Relaxed structures from a DFT study of aniline adsorbed on α-cristobalite SiO2(101) with 4.9 OCH3 per nm²

They can include metastable forms and reference structures, such as a clean host or a free molecule. Learned potentials proposed many of the starting structures, and made any amorphous part.

A slab (C14H39NO64Si32), relaxed in r2SCAN+rVV10 with the first 40 atoms held:
150
Lattice="12.8567 0 0 -2.0524 12.6918 0 0 0 31" pbc="T T F"
H 7.08 2.814 5
H 3.353 5.987 5
H -0.375 9.16 5
H 8.755 12.333 5
H 1.73 0.184 5.474
H 10.859 3.357 5.474
H 7.132 6.53 5.474
H 3.405 9.703 5.474
O 5.86 1.102 6.332
O 2.133 4.275 6.332
O 11.262 7.448 6.332
O 7.535 10.621 6.332
Si 6.589 2.542 6.355
Si 2.862 5.715 6.355
Si -0.866 8.888 6.355
Si 8.264 12.061 6.355
Si 2.254 0.294 6.843
O 9.267 0.518 6.773
Si 11.383 3.467 6.843
O 5.539 3.691 6.773
Si 7.656 6.64 6.843
O 1.812 6.864 6.773
Si 3.929 9.813 6.843
O 10.941 10.037 6.773
O 0 2.816 6.898
O 9.129 5.989 6.898
O 5.402 9.162 6.898
O 1.675 12.335 6.898
Si 5.232 0.017 7.345
O 2.383 1.84 7.29
Si 1.505 3.19 7.345
O 11.512 5.013 7.29
Si 10.634 6.363 7.345
O 7.785 8.186 7.29
Si 6.907 9.536 7.345
O 4.058 11.358 7.29
O 7.806 2.577 7.414
O 4.078 5.75 7.414
O 0.351 8.923 7.414
O 9.48 12.096 7.414
Si 9.105 1.718 7.841
Si 5.377 4.891 7.844
Si 1.651 8.064 7.849
Si 10.775 11.238 7.839
O 10.406 2.675 7.865
O 6.679 5.848 7.865
O 2.952 9.022 7.865
O -0.774 12.188 7.867
O 5.266 0.642 8.838
O 1.537 3.836 8.825
O 10.666 6.996 8.831
O 6.936 10.167 8.837
O 8.911 1.104 9.318
O 5.189 4.278 9.324
O 1.473 7.477 9.342
O 10.542 10.629 9.313
Si 4.721 0.368 10.332
O 0.233 2.119 10.278
Si 0.98 3.551 10.313
O 9.339 5.308 10.318
Si 10.11 6.726 10.32
O 5.625 8.463 10.303
Si 6.381 9.89 10.327
O 1.928 11.622 10.324
O -0.057 4.705 10.747
O 9.083 7.896 10.738
Si 9.55 1.274 10.792
O 3.684 1.524 10.762
Si 5.81 4.432 10.809
Si 2.07 7.623 10.839
O -0.21 10.101 10.814
Si -1.671 10.789 10.782
O 5.345 11.05 10.763
O 11.013 0.6 10.866
O 7.28 3.771 10.9
O 3.547 6.984 10.943
O 9.701 2.833 11.181
O 5.949 5.99 11.211
O -1.498 12.34 11.191
Si 12.525 0.999 11.294
Si 8.796 4.164 11.317
Si 5.077 7.344 11.332
O 2.174 9.177 11.284
Si 1.275 10.521 11.298
O 5.934 0.398 11.401
O 2.204 3.59 11.367
O 11.328 6.766 11.379
O 7.594 9.929 11.399
O 8.558 0.535 11.826
Si 3.496 2.74 11.819
O 4.822 3.671 11.834
Si -0.24 5.902 11.825
O 1.084 6.837 11.847
Si 8.904 9.089 11.814
O 10.219 10.038 11.836
Si 5.209 12.268 11.823
O -0.237 1.605 12.787
O 8.901 4.73 12.83
O 5.228 7.951 12.821
O 1.238 11.175 12.783
H 3.859 10.111 13.181
O 3.203 2.231 13.323
O -0.541 5.376 13.319
O 8.66 8.544 13.32
O 5.131 11.764 13.357
H 0.61 3.683 13.705
H 9.772 6.818 13.668
H -0.429 10.369 13.733
H 4.276 0.514 13.766
H 10.117 3.329 13.782
H 6.438 6.544 13.765
C 0 0.797 13.944
C 0.645 10.511 13.892
C 4.221 10.823 13.924
H 10.306 12.52 13.864
C 9.22 3.925 13.964
C 5.623 7.237 13.988
H 10.614 8.344 14.031
H 1.076 0.647 14.067
C 4.164 1.542 14.117
H 5.137 2.042 14.085
C 0.414 4.673 14.118
C 9.651 7.826 14.064
H 1.113 9.537 14.065
H 8.388 3.26 14.213
H 1.352 5.232 14.183
H 6.861 11.252 14.193
H 4.776 6.682 14.401
H 3.376 11.354 14.365
H 8.072 10.121 14.548
H 5.971 7.966 14.72
H 4.756 10.278 14.703
H 12.455 1.318 14.811
H 9.405 4.596 14.803
H 0.786 11.137 14.774
N 7.53 10.909 14.87
H 3.803 1.537 15.146
H -0.009 4.568 15.117
H 9.307 7.773 15.098
H 8.778 0.704 15.178
C 8.139 11.852 15.66
C 9.656 0.454 15.765
H 9.706 10.546 16.347
C 9.282 11.543 16.415
C 10.24 1.393 16.601
H 9.805 2.384 16.668
C 9.859 12.493 17.244
C 11.372 1.081 17.349
H 10.739 12.229 17.819
H 11.822 1.818 18.003

A slab (C14H39NO64Si32), relaxed in r2SCAN+rVV10 with the first 40 atoms held:
150
Lattice="12.8567 0 0 -2.0524 12.6918 0 0 0 31" pbc="T T F"
H 7.08 2.814 5
H 3.353 5.987 5
H -0.375 9.16 5
H 8.755 12.333 5
H 1.73 0.184 5.474
H 10.859 3.357 5.474
H 7.132 6.53 5.474
H 3.405 9.703 5.474
O 5.86 1.102 6.332
O 2.133 4.275 6.332
O 11.262 7.448 6.332
O 7.535 10.621 6.332
Si 6.589 2.542 6.355
Si 2.862 5.715 6.355
Si -0.866 8.888 6.355
Si 8.264 12.061 6.355
Si 2.254 0.294 6.843
O 9.267 0.518 6.773
Si 11.383 3.467 6.843
O 5.539 3.691 6.773
Si 7.656 6.64 6.843
O 1.812 6.864 6.773
Si 3.929 9.813 6.843
O 10.941 10.037 6.773
O 0 2.816 6.898
O 9.129 5.989 6.898
O 5.402 9.162 6.898
O 1.675 12.335 6.898
Si 5.232 0.017 7.345
O 2.383 1.84 7.29
Si 1.505 3.19 7.345
O 11.512 5.013 7.29
Si 10.634 6.363 7.345
O 7.785 8.186 7.29
Si 6.907 9.536 7.345
O 4.058 11.358 7.29
O 7.806 2.577 7.414
O 4.078 5.75 7.414
O 0.351 8.923 7.414
O 9.48 12.096 7.414
Si 9.105 1.718 7.841
Si 5.377 4.891 7.845
Si 1.651 8.064 7.848
Si 10.775 11.238 7.839
O 10.406 2.675 7.865
O 6.679 5.847 7.865
O 2.952 9.022 7.865
O -0.774 12.188 7.867
O 5.265 0.639 8.839
O 1.536 3.836 8.826
O 10.666 6.995 8.831
O 6.938 10.165 8.837
O 8.908 1.104 9.317
O 5.187 4.278 9.325
O 1.472 7.476 9.341
O 10.539 10.633 9.314
Si 4.714 0.366 10.332
O 0.23 2.115 10.273
Si 0.976 3.548 10.311
O 9.331 5.304 10.309
Si 10.104 6.722 10.318
O 5.614 8.462 10.295
Si 6.375 9.886 10.325
O 1.918 11.621 10.322
O -0.064 4.702 10.744
O 9.076 7.893 10.733
Si 9.542 1.272 10.793
O 3.679 1.525 10.759
Si 5.803 4.433 10.812
Si 2.062 7.622 10.84
O -0.22 10.101 10.819
Si -1.681 10.789 10.786
O 5.34 11.05 10.753
O 11.005 0.597 10.87
O 7.272 3.77 10.907
O 3.539 6.983 10.951
O 9.692 2.831 11.182
O 5.941 5.991 11.213
O -1.51 12.338 11.203
Si 12.517 1.002 11.293
Si 8.79 4.164 11.315
Si 5.071 7.346 11.33
O 2.165 9.177 11.284
Si 1.266 10.522 11.299
O 5.923 0.391 11.405
O 2.196 3.587 11.368
O 11.318 6.757 11.381
O 7.582 9.92 11.403
O 8.548 0.532 11.824
Si 3.488 2.738 11.819
O 4.814 3.672 11.835
Si -0.247 5.897 11.824
O 1.074 6.836 11.844
Si 8.896 9.082 11.814
O 10.207 10.035 11.835
Si 5.202 12.262 11.819
O -0.245 1.627 12.778
O 8.904 4.741 12.823
O 5.23 7.963 12.815
O 1.231 11.177 12.783
H 3.848 10.1 13.195
O 3.196 2.228 13.323
O -0.542 5.369 13.319
O 8.657 8.532 13.319
O 5.127 11.748 13.35
H 0.607 3.681 13.728
H 9.782 6.816 13.667
H -0.465 10.439 13.737
H 4.258 0.509 13.779
H 10.041 3.279 13.783
H 6.423 6.558 13.781
H 10.15 12.56 13.841
C 0.616 10.521 13.886
C 4.201 10.828 13.926
C -0.131 0.821 13.955
C 9.189 3.939 13.967
C 5.601 7.247 13.988
H 10.613 8.347 14.03
H 1.035 9.52 14.035
C 4.156 1.542 14.119
H 5.133 2.033 14.075
C 0.422 4.682 14.12
C 9.653 7.823 14.062
H 0.925 0.635 14.165
H 8.319 3.337 14.244
H 1.363 5.236 14.157
H 6.844 11.177 14.17
H 3.353 11.373 14.34
H 4.747 6.688 14.382
H 8.089 10.107 14.584
H 5.93 7.975 14.729
H 4.722 10.3 14.726
H 12.275 1.362 14.785
H 9.435 4.611 14.789
H 0.801 11.12 14.778
N 7.502 10.875 14.875
H 8.626 0.633 15.11
H 0.014 4.604 15.128
H 9.31 7.767 15.096
H 3.801 1.552 15.15
C 9.499 0.439 15.724
C 8.046 11.862 15.661
H 9.655 10.647 16.416
C 9.182 11.624 16.451
C 10.018 1.422 16.551
H 9.535 2.393 16.587
C 11.145 1.181 17.333
C 9.693 12.619 17.27
H 10.571 12.409 17.872
H 11.545 1.952 17.979

A slab (C14H39NO64Si32), relaxed in r2SCAN+rVV10 with the first 40 atoms held:
150
Lattice="12.8567 0 0 -2.0524 12.6918 0 0 0 31" pbc="T T F"
H 7.08 2.814 5
H 3.353 5.987 5
H -0.375 9.16 5
H 8.755 12.333 5
H 1.73 0.184 5.474
H 10.859 3.357 5.474
H 7.132 6.53 5.474
H 3.405 9.703 5.474
O 5.86 1.102 6.332
O 2.133 4.275 6.332
O 11.262 7.448 6.332
O 7.535 10.621 6.332
Si 6.589 2.542 6.355
Si 2.862 5.715 6.355
Si -0.866 8.888 6.355
Si 8.264 12.061 6.355
Si 2.254 0.294 6.843
O 9.267 0.518 6.773
Si 11.383 3.467 6.843
O 5.539 3.691 6.773
Si 7.656 6.64 6.843
O 1.812 6.864 6.773
Si 3.929 9.813 6.843
O 10.941 10.037 6.773
O 0 2.816 6.898
O 9.129 5.989 6.898
O 5.402 9.162 6.898
O 1.675 12.335 6.898
Si 5.232 0.017 7.345
O 2.383 1.84 7.29
Si 1.505 3.19 7.345
O 11.512 5.013 7.29
Si 10.634 6.363 7.345
O 7.785 8.186 7.29
Si 6.907 9.536 7.345
O 4.058 11.358 7.29
O 7.806 2.577 7.414
O 4.078 5.75 7.414
O 0.351 8.923 7.414
O 9.48 12.096 7.414
Si 9.105 1.718 7.841
Si 5.377 4.891 7.844
Si 1.651 8.064 7.849
Si 10.775 11.238 7.838
O 10.406 2.675 7.865
O 6.679 5.848 7.865
O 2.952 9.022 7.865
O -0.774 12.188 7.867
O 5.268 0.641 8.838
O 1.539 3.84 8.824
O 10.668 6.995 8.831
O 6.934 10.169 8.836
O 8.912 1.104 9.318
O 5.189 4.278 9.324
O 1.474 7.478 9.343
O 10.542 10.63 9.313
Si 4.725 0.367 10.333
O 0.236 2.118 10.267
Si 0.982 3.551 10.31
O 9.337 5.309 10.317
Si 10.111 6.725 10.32
O 5.626 8.464 10.304
Si 6.382 9.891 10.328
O 1.935 11.62 10.326
O -0.058 4.702 10.747
O 9.084 7.897 10.736
Si 9.553 1.275 10.792
O 3.686 1.522 10.763
Si 5.81 4.432 10.809
Si 2.07 7.623 10.84
O -0.208 10.103 10.81
Si -1.669 10.79 10.781
O 5.346 11.049 10.768
O 11.016 0.602 10.867
O 7.279 3.77 10.901
O 3.548 6.985 10.944
O 9.701 2.834 11.178
O 5.949 5.99 11.211
O -1.497 12.341 11.19
Si 12.53 1.002 11.289
Si 8.796 4.164 11.316
Si 5.078 7.345 11.332
O 2.173 9.176 11.289
Si 1.276 10.522 11.299
O 5.939 0.4 11.402
O 2.204 3.588 11.364
O 11.327 6.762 11.38
O 7.598 9.932 11.395
O 8.562 0.535 11.827
Si 3.496 2.739 11.818
O 4.822 3.671 11.834
Si -0.239 5.899 11.824
O 1.084 6.835 11.845
Si 8.907 9.091 11.811
O 10.222 10.037 11.836
Si 5.213 12.269 11.826
O -0.225 1.618 12.777
O 8.902 4.729 12.83
O 5.231 7.952 12.822
O 1.234 11.178 12.783
H 3.863 10.116 13.168
O 3.204 2.231 13.323
O -0.537 5.372 13.32
O 8.658 8.548 13.318
O 5.131 11.769 13.363
H 0.639 3.697 13.709
H 9.762 6.821 13.679
H -0.453 10.406 13.728
H 4.283 0.517 13.765
H 10.158 3.382 13.806
H 6.432 6.54 13.769
C 0.021 0.814 13.936
C 0.623 10.524 13.889
C 4.221 10.821 13.919
H 10.32 12.54 13.866
H 1.096 0.659 14.049
C 9.213 3.909 13.957
C 5.618 7.235 13.989
H 10.609 8.345 14.036
C 4.165 1.544 14.118
H 5.136 2.048 14.089
H 8.418 3.18 14.14
C 0.425 4.684 14.121
C 9.644 7.832 14.069
H 1.07 9.54 14.062
H 1.354 5.257 14.189
H 6.843 11.318 14.265
H 4.768 6.683 14.399
H 3.374 11.346 14.361
H 8.021 10.12 14.491
H 5.966 7.963 14.723
H 4.755 10.269 14.693
H 12.488 1.342 14.804
H 9.304 4.563 14.824
H 0.776 11.145 14.772
N 7.531 10.911 14.884
H 3.801 1.535 15.145
H 0.001 4.572 15.119
H 9.297 7.787 15.102
H 8.881 0.697 15.442
C 8.229 11.778 15.689
C 9.797 0.382 15.931
H 9.807 10.387 16.145
C 9.418 11.385 16.323
C 10.475 1.241 16.782
H 10.078 2.235 16.956
C 10.089 12.256 17.168
C 11.653 0.845 17.409
H -1.852 11.928 17.647
H 12.178 1.519 18.074

A slab (C14H39NO64Si32), relaxed in r2SCAN+rVV10 with the first 40 atoms held:
150
Lattice="12.8567 0 0 -2.0524 12.6918 0 0 0 31" pbc="T T F"
H 7.08 2.814 5
H 3.353 5.987 5
H -0.375 9.16 5
H 8.755 12.333 5
H 1.73 0.184 5.474
H 10.859 3.357 5.474
H 7.132 6.53 5.474
H 3.405 9.703 5.474
O 5.86 1.102 6.332
O 2.133 4.275 6.332
O 11.262 7.448 6.332
O 7.535 10.621 6.332
Si 6.589 2.542 6.355
Si 2.862 5.715 6.355
Si -0.866 8.888 6.355
Si 8.264 12.061 6.355
Si 2.254 0.294 6.843
O 9.267 0.518 6.773
Si 11.383 3.467 6.843
O 5.539 3.691 6.773
Si 7.656 6.64 6.843
O 1.812 6.864 6.773
Si 3.929 9.813 6.843
O 10.941 10.037 6.773
O 0 2.816 6.898
O 9.129 5.989 6.898
O 5.402 9.162 6.898
O 1.675 12.335 6.898
Si 5.232 0.017 7.345
O 2.383 1.84 7.29
Si 1.505 3.19 7.345
O 11.512 5.013 7.29
Si 10.634 6.363 7.345
O 7.785 8.186 7.29
Si 6.907 9.536 7.345
O 4.058 11.358 7.29
O 7.806 2.577 7.414
O 4.078 5.75 7.414
O 0.351 8.923 7.414
O 9.48 12.096 7.414
Si 9.105 1.718 7.847
Si 5.377 4.891 7.842
Si 1.651 8.065 7.848
Si 10.777 11.236 7.84
O 10.407 2.675 7.866
O 6.679 5.847 7.865
O 2.952 9.022 7.864
O -0.775 12.191 7.867
O 5.25 0.663 8.823
O 1.536 3.818 8.834
O 10.671 6.998 8.831
O 6.93 10.181 8.829
O 8.927 1.121 9.337
O 5.182 4.28 9.32
O 1.472 7.476 9.34
O 10.564 10.615 9.313
Si 4.727 0.415 10.328
Si 0.989 3.567 10.33
O 9.365 5.304 10.321
Si 10.118 6.733 10.322
O 5.632 8.494 10.326
Si 6.386 9.921 10.326
O 0.228 2.142 10.351
O 1.952 11.662 10.366
O -0.042 4.738 10.737
O 9.085 7.901 10.734
Si 9.543 1.277 10.824
O 3.684 1.568 10.753
Si 5.816 4.454 10.796
Si 2.086 7.638 10.83
O -0.172 10.118 10.831
Si -1.643 10.78 10.781
O 5.358 11.079 10.77
O 11.016 0.627 10.927
O 7.282 3.784 10.873
O 3.558 6.983 10.921
O 9.675 2.833 11.247
O 5.971 6.014 11.179
O -1.484 12.34 11.163
O 5.979 0.507 11.342
Si 12.541 0.987 11.338
Si 8.785 4.18 11.322
Si 5.081 7.355 11.329
O 2.212 9.191 11.257
Si 1.317 10.535 11.323
O 2.21 3.62 11.388
O 11.335 6.784 11.383
O 7.624 9.971 11.369
Si 3.513 2.775 11.824
O 4.832 3.715 11.837
Si -0.224 5.931 11.819
O 1.097 6.867 11.848
Si 8.911 9.103 11.804
O 10.242 10.033 11.836
Si 5.167 12.292 11.83
O 8.574 0.498 11.857
O 8.843 4.785 12.825
O 5.207 7.917 12.838
O 1.294 11.15 12.821
O -0.201 1.484 12.876
O 3.249 2.255 13.328
O -0.515 5.386 13.312
O 8.605 8.571 13.299
O 4.784 11.795 13.308
H 1.501 0.533 13.612
H 6.242 10.317 13.603
H 4.365 0.541 13.731
H 0.595 3.677 13.738
H 6.491 6.534 13.716
H 9.866 6.947 13.652
H -0.285 10.257 13.843
H 7.909 12.456 13.765
C 0.461 0.708 13.886
C 0.793 10.425 13.939
H 8.52 3.092 14.009
H 10.185 3.745 14.01
C 9.123 4.005 13.983
C 5.641 7.173 13.969
H 1.299 9.461 14.041
H 10.755 12.446 14.04
C 4.229 1.559 14.101
H 5.19 2.08 14.073
C 0.463 4.7 14.096
H 1.425 5.218 14.065
C 9.555 7.885 14.114
C 5.463 10.863 14.142
H 10.433 8.512 14.294
H 10.343 1.268 14.371
H 4.825 6.558 14.36
H 4.734 10.138 14.505
N 10.054 0.328 14.596
H 5.954 7.884 14.735
H 0.422 1.276 14.815
H 0.977 11.021 14.833
H 8.883 4.61 14.857
H 8.473 10.421 14.921
H 5.908 11.396 14.984
H 3.872 1.527 15.13
H 0.104 4.68 15.126
H 9.071 7.671 15.067
C 8.81 11.044 15.744
C 8.643 12.433 15.673
C 11.153 0.527 16.738
H 11.022 1.604 16.696
C 9.422 10.469 16.849
H 9.548 9.393 16.884
C 9.716 12.633 17.833
C 9.883 11.253 17.901
H 12.12 0.569 18.643
H 10.363 10.798 18.758

A slab (C14H39NO64Si32), relaxed in r2SCAN+rVV10 with the first 40 atoms held:
150
Lattice="12.8567 0 0 -2.0524 12.6918 0 0 0 31" pbc="T T F"
H 7.08 2.814 5
H 3.353 5.987 5
H -0.375 9.16 5
H 8.755 12.333 5
H 1.73 0.184 5.474
H 10.859 3.357 5.474
H 7.132 6.53 5.474
H 3.405 9.703 5.474
O 5.86 1.102 6.332
O 2.133 4.275 6.332
O 11.262 7.448 6.332
O 7.535 10.621 6.332
Si 6.589 2.542 6.355
Si 2.862 5.715 6.355
Si -0.866 8.888 6.355
Si 8.264 12.061 6.355
Si 2.254 0.294 6.843
O 9.267 0.518 6.773
Si 11.383 3.467 6.843
O 5.539 3.691 6.773
Si 7.656 6.64 6.843
O 1.812 6.864 6.773
Si 3.929 9.813 6.843
O 10.941 10.037 6.773
O 0 2.816 6.898
O 9.129 5.989 6.898
O 5.402 9.162 6.898
O 1.675 12.335 6.898
Si 5.232 0.017 7.345
O 2.383 1.84 7.29
Si 1.505 3.19 7.345
O 11.512 5.013 7.29
Si 10.634 6.363 7.345
O 7.785 8.186 7.29
Si 6.907 9.536 7.345
O 4.058 11.358 7.29
O 7.806 2.577 7.414
O 4.078 5.75 7.414
O 0.351 8.923 7.414
O 9.48 12.096 7.414
Si 9.101 1.718 7.84
Si 5.378 4.892 7.842
Si 1.648 8.063 7.842
Si 10.779 11.237 7.846
O 10.408 2.67 7.867
O 6.679 5.849 7.864
O 2.951 9.019 7.866
O -0.776 12.196 7.865
O 5.255 0.652 8.835
O 1.539 3.815 8.838
O 10.667 7.01 8.826
O 6.947 10.178 8.827
O 8.875 1.107 9.315
O 5.205 4.277 9.322
O 1.445 7.444 9.318
O 10.604 10.638 9.335
Si 4.736 0.386 10.341
Si 1.016 3.551 10.341
O 9.401 5.302 10.32
Si 10.137 6.739 10.326
O 5.654 8.501 10.342
Si 6.412 9.921 10.327
O 1.93 11.65 10.347
O 0.275 2.116 10.362
O 5.384 11.089 10.746
O 11 0.577 10.789
Si 9.536 1.262 10.777
O 3.699 1.543 10.79
Si 5.849 4.474 10.793
O -0.023 4.703 10.778
O 3.581 6.931 10.816
Si 2.113 7.596 10.78
O 9.1 7.887 10.77
Si -1.627 10.786 10.819
O 7.311 3.794 10.883
O -0.15 10.144 10.897
O 9.712 2.816 11.179
O 5.999 6.031 11.169
O 2.256 9.155 11.18
O -1.511 12.343 11.249
Si 12.482 0.982 11.295
Si 8.829 4.165 11.312
Si 5.074 7.352 11.313
Si 1.371 10.497 11.327
O 5.967 0.447 11.383
O 2.242 3.598 11.393
O 11.383 6.799 11.357
O 7.645 9.974 11.37
O 8.584 0.52 11.85
Si 3.565 2.773 11.833
O 4.849 3.75 11.835
Si -0.198 5.933 11.818
O 1.15 6.838 11.839
Si 8.919 9.098 11.833
O 10.257 10.016 11.849
Si 5.202 12.279 11.83
O 12.428 1.568 12.809
O 8.937 4.726 12.824
O 5.076 7.894 12.832
O 1.472 11.033 12.85
H 2.303 0.597 13.181
O -0.501 5.438 13.328
O 8.616 8.595 13.333
O 4.923 11.742 13.325
O 3.471 2.321 13.38
H 4.93 7.177 13.501
H 10.833 0.581 13.714
H 9.718 6.862 13.679
H 2.878 9.749 13.69
H 5.929 9.967 13.746
H 0.245 3.552 13.753
C 11.893 0.798 13.88
C 2.637 1.311 13.935
H 10.333 3.611 13.876
C 9.287 3.92 13.945
H 1.421 4.872 13.92
H 8.649 3.034 14.01
H 3.883 5.205 14.014
C 1.954 10.269 13.95
H 6.876 11.452 14.01
H 10.383 12.546 13.996
C 0.374 4.591 14.065
C 9.539 7.845 14.119
C 5.881 11.003 14.086
H 10.491 8.377 14.215
H 2.467 6.993 14.285
H 1.202 9.541 14.272
H 1.767 1.772 14.406
H 5.328 3.547 14.518
N 4.241 5.949 14.602
H 3.216 0.772 14.686
H 11.993 1.381 14.796
H 9.14 4.52 14.843
H 2.158 10.96 14.768
H 0.126 4.692 15.122
C 3.173 6.819 15.096
H 9.098 7.716 15.108
H 5.561 11.03 15.128
C 5.686 4.151 15.345
H 3.581 7.787 15.386
C 5.171 5.439 15.528
H 2.646 6.387 15.954
H 7 2.64 16.084
C 6.624 3.646 16.231
C 5.618 6.208 16.606
H 5.233 7.207 16.761
C 7.074 4.411 17.303
C 6.566 5.691 17.48
H 7.804 4.01 17.996
H 6.902 6.298 18.313

A slab (C14H39NO64Si32), relaxed in r2SCAN+rVV10 with the first 40 atoms held:
150
Lattice="12.8567 0 0 -2.0524 12.6918 0 0 0 31" pbc="T T F"
H 7.08 2.814 5
H 3.353 5.987 5
H -0.375 9.16 5
H 8.755 12.333 5
H 1.73 0.184 5.474
H 10.859 3.357 5.474
H 7.132 6.53 5.474
H 3.405 9.703 5.474
O 5.86 1.102 6.332
O 2.133 4.275 6.332
O 11.262 7.448 6.332
O 7.535 10.621 6.332
Si 6.589 2.542 6.355
Si 2.862 5.715 6.355
Si -0.866 8.888 6.355
Si 8.264 12.061 6.355
Si 2.254 0.294 6.843
O 9.267 0.518 6.773
Si 11.383 3.467 6.843
O 5.539 3.691 6.773
Si 7.656 6.64 6.843
O 1.812 6.864 6.773
Si 3.929 9.813 6.843
O 10.941 10.037 6.773
O 0 2.816 6.898
O 9.129 5.989 6.898
O 5.402 9.162 6.898
O 1.675 12.335 6.898
Si 5.232 0.017 7.345
O 2.383 1.84 7.29
Si 1.505 3.19 7.345
O 11.512 5.013 7.29
Si 10.634 6.363 7.345
O 7.785 8.186 7.29
Si 6.907 9.536 7.345
O 4.058 11.358 7.29
O 7.806 2.577 7.414
O 4.078 5.75 7.414
O 0.351 8.923 7.414
O 9.48 12.096 7.414
Si 9.104 1.718 7.844
Si 5.378 4.892 7.847
Si 1.647 8.065 7.84
Si 10.779 11.238 7.843
O 10.406 2.674 7.865
O 6.679 5.849 7.864
O 2.954 9.017 7.867
O -0.775 12.194 7.865
O 5.264 0.657 8.828
O 1.529 3.817 8.836
O 10.672 7.001 8.828
O 6.938 10.155 8.838
O 8.905 1.109 9.323
O 5.194 4.303 9.337
O 1.426 7.464 9.32
O 10.587 10.64 9.329
Si 4.71 0.398 10.321
O 0.192 2.148 10.338
Si 0.968 3.564 10.328
O 9.339 5.331 10.323
Si 10.111 6.747 10.317
Si 6.388 9.934 10.339
O 1.902 11.662 10.315
O 5.657 8.496 10.4
O 3.673 1.566 10.727
O -0.051 4.744 10.74
O 9.087 7.93 10.715
O 5.365 11.112 10.723
Si 9.516 1.282 10.809
Si 5.798 4.472 10.829
O 3.53 6.955 10.839
Si 2.064 7.628 10.793
Si -1.636 10.813 10.806
O 10.983 0.61 10.899
O 7.269 3.816 10.929
O -0.171 10.148 10.887
O 9.676 2.846 11.187
O 2.223 9.181 11.205
O -1.508 12.369 11.214
Si 12.491 1.008 11.335
Si 8.793 4.191 11.326
O 5.92 6.025 11.254
Si 5.017 7.363 11.344
Si 1.343 10.532 11.32
O 5.921 0.447 11.384
O 2.183 3.597 11.394
O 11.325 6.795 11.383
O 7.62 9.994 11.393
O 8.525 0.55 11.847
Si 3.493 2.754 11.814
O 4.805 3.702 11.842
Si -0.236 5.939 11.818
O 1.089 6.876 11.841
Si 8.917 9.121 11.791
O 10.238 10.054 11.843
Si 5.161 12.28 11.838
O 8.93 4.765 12.835
O 1.422 11.109 12.829
O 12.539 1.569 12.852
O 4.967 7.938 12.86
O 3.231 2.211 13.314
O -0.52 5.407 13.317
O 8.632 8.582 13.294
O 4.878 11.713 13.312
H 3.249 6.97 13.548
H 8.3 11.927 13.551
H 4.412 0.545 13.728
H 0.601 3.703 13.725
H 10.151 3.411 13.833
H 9.765 6.903 13.76
H 5.623 11.254 13.788
C 4.257 7.24 13.88
H 2.866 10.131 13.948
H -1.954 12.48 13.866
C 0.184 0.87 13.989
C 9.205 3.943 13.965
H 1.241 9.385 13.996
C 1.793 10.33 13.965
H 1.233 1.129 14.14
C 4.236 1.558 14.093
H 5.175 2.118 14.064
H 8.401 3.218 14.128
C 0.451 4.716 14.101
H 1.41 5.244 14.095
C 9.62 7.929 14.1
H 10.572 8.465 14.055
H 7.417 9.918 14.104
H 4.79 6.328 14.168
N 7.039 10.692 14.646
C 7.904 11.865 14.564
H 9.387 0.087 14.745
H 4.18 7.897 14.745
H 9.279 4.593 14.836
H 12.456 1.177 14.857
H 1.551 10.91 14.856
H 3.879 1.518 15.122
H 0.077 4.671 15.124
H 9.255 7.93 15.127
H 6.54 8.207 15.261
H 8.734 11.816 15.278
C 6.634 10.247 15.912
C 6.376 8.883 16.094
H 6.64 12.181 16.862
C 6.442 11.124 16.983
C 5.922 8.413 17.316
H 5.729 7.354 17.44
C 5.987 10.639 18.203
C 5.722 9.288 18.38
H 5.841 11.331 19.025
H 5.37 8.918 19.335
